In3PAs2 (space group Imm2), (100) face, 4.3-Å-thick slab by vdW-DF-C09 -> CBM depth below vacuum 3.49 eV
CaHfV2O8 (space group I-4m2), (100) face, 3.5-Å-thick slab by PBEsol+U -> CBM depth below vacuum 3.98 eV
GaPbIO6 (space group P312), (11-20) surface, 5.2 Å film by r²SCAN+rVV10 -> CBM depth below vacuum 4.22 eV
CoTeI (space group C2/m), free-standing 2D crystal, 2-layer-thick film by HSE06 -> CBM depth below vacuum 3.99 eV